Simulation summary

HSE06 on r2SCAN+rVV10 geometries run on antipolar orthorhombic (Pbca) Hf0.5Zr0.5O2 with Pb on 6.25% of the cation sites and compensating vacancies on 3.12% of the O sites, stress-free, one quasi-random Hf15Zr15Pb2O62 cell (remark: not checked against measurements) finished: energy relative to the polar orthorhombic Pca2_1 phase = -10.4 meV per formula unit
PBEsol run on Dy-doped m-Hf0.5Zr0.5O2 (P21/c), 6.25 cat% Dy, with 1.56% compensating O vacancies, stress-free, one quasi-random Hf15Zr15Dy2O63 cell (remark: not checked against measurements) finished: energy relative to the polar orthorhombic Pca2_1 phase = -45.6 meV per formula unit
r2SCAN run on Ce-doped monoclinic (P21/c) HfO2 with 6.25% of the cation sites substituted, the dopants filling adjacent cation planes in turn, normal to the polar phase's c axis, stress-free, Hf30Ce2O64 cell (remark: not checked against measurements) finished: energy relative to the polar orthorhombic Pca2_1 phase = -44.4 meV per formula unit
HSE06 on r2SCAN+rVV10 geometries run on non-polar orthorhombic (Pbcn) HfO2 with Ta on 12.5% of the cation sites and N on 6.25% of the anion sites, stress-free, one quasi-random Hf28Ta4O60N4 cell (remark: not checked against measurements) finished: energy relative to the polar orthorhombic Pca2_1 phase = -14.1 meV per formula unit
r2SCAN+rVV10 run on Al-substituted Pbca Hf0.5Zr0.5O2 (antipolar orthorhombic), Al/(all cations) = 6.25%, compensating O vacancy site fraction = 1.56%, stress-free, one quasi-random Hf15Zr15Al2O63 cell (remark: not checked against measurements) finished: energy relative to the polar orthorhombic Pca2_1 phase = -0.3 meV per formula unit
LDA run on tetragonal (P42/nmc) HfO2 with Gd on 6.25% of the cation sites, Si on 3.12% of the cation sites and compensating vacancies on 1.56% of the O sites, stress-free, one quasi-random Hf29Gd2SiO63 cell (remark: the same calculation in r2SCAN+rVV10 missed its lab check; the tetragonal cell is distorted, and is tetragonal only on average) finished: energy relative to the polar orthorhombic Pca2_1 phase = -13.2 meV per formula unit
LDA run on V,N-codoped monoclinic Hf0.5Zr0.5O2 (P21/c) with V on 12.5% of cation sites and N on 6.25% of anion sites, stress-free, one quasi-random Hf14Zr14V4O60N4 cell (remark: not checked against measurements) finished: energy relative to the polar orthorhombic Pca2_1 phase = -35.4 meV per formula unit
r2SCAN+rVV10 run on antipolar orthorhombic (Pbca) Hf0.5Zr0.5O2 with Ge on 18.8% of the cation sites, stress-free, one quasi-random Hf13Zr13Ge6O64 cell (remark: not checked against measurements; the polar phase is strongly distorted) finished: energy relative to the polar orthorhombic Pca2_1 phase = 66.7 meV per formula unit
PBEsol run on Gd-doped m-Hf0.5Zr0.5O2 (P21/c), 6.25 cat% Gd, with 1.56% compensating O vacancies, stress-free, one quasi-random Hf15Zr15Gd2O63 cell (remark: not checked against measurements) finished: energy relative to the polar orthorhombic Pca2_1 phase = -43.5 meV per formula unit
r2SCAN run on tetragonal (P42/nmc) Hf0.5Zr0.5O2 with Al on 12.5% of the cation sites and F on 6.25% of the anion sites, stress-free, one quasi-random Hf14Zr14Al4O60F4 cell (remark: the same calculation in r2SCAN+rVV10 missed its lab check; a more distorted form of the stress-free polar phase is lower; the tetragonal cell is distorted, and is tetragonal only on average) finished: energy relative to the polar orthorhombic Pca2_1 phase = -22.0 meV per formula unit
r2SCAN run on tetragonal (P42/nmc) Hf0.5Zr0.5O2 with Ge on 3.12% of the cation sites, stress-free, one quasi-random Zr16Hf15GeO64 cell (remark: the same calculation in r2SCAN+rVV10 missed its lab check) finished: energy relative to the polar orthorhombic Pca2_1 phase = 24.9 meV per formula unit
HSE06 on r2SCAN+rVV10 geometries run on Sr-doped m-ZrO2 (P21/c), 9.38 cat% Sr, with 4.69% compensating O vacancies, stress-free, one quasi-random Zr29Sr3O61 cell (remark: not checked against measurements) finished: energy relative to the polar orthorhombic Pca2_1 phase = -37.3 meV per formula unit
r2SCAN run on t-ZrO2:Cd (P42/nmc) with 6.25% Cd on the cation sublattice and 3.12% charge-compensating V_O on the O sublattice, stress-free, one quasi-random Zr30Cd2O62 cell (remark: the same calculation in r2SCAN+rVV10 missed its lab check) finished: energy relative to the polar orthorhombic Pca2_1 phase = -6.0 meV per formula unit
PBEsol run on Ti-substituted ZrO2 (monoclinic, P21/c) with a Ti cation fraction of 18.8%, stress-free, one quasi-random Zr26Ti6O64 cell (remark: not checked against measurements) finished: energy relative to the polar orthorhombic Pca2_1 phase = -65.2 meV per formula unit
r2SCAN run on monoclinic (P21/c) HfO2 with La on 12.5% of the cation sites, Ce on 6.25% of the cation sites and compensating vacancies on 3.12% of the O sites, stress-free, one quasi-random Hf26La4Ce2O62 cell (remark: not checked against measurements; the polar phase is strongly distorted) finished: energy relative to the polar orthorhombic Pca2_1 phase = 24.9 meV per formula unit
PBEsol run on Gd,Nb:HfO2, orthorhombic Pbcn, 6.25% Gd + 6.25% Nb on cation sites, stress-free, one quasi-random Hf28Gd2Nb2O64 cell (remark: not checked against measurements) finished: energy relative to the polar orthorhombic Pca2_1 phase = 59.8 meV per formula unit